tetragonal CrCoNi2 in P4/mmm, on the lattice of CrCoPt2; r²SCAN+SOC; N(E) within ~0.2 eV of EF: 1.160 states/eV per atom; largest local magnetic moment (spin contribution): 3.328 μ_B; max. abs. orbital moment on a single atom: 0.079 μ_B
Mo3W in Pm-3n; EAM (force field); V/N: 16.4 Å3/atom
MgCu2SbS4 in I-42m; vdW-DF3-opt1; V/N: 21.0 Å3/atom
tetragonal BaZnIn3 in I-4m2; PBEsol; E_form: -0.34 eV atom⁻¹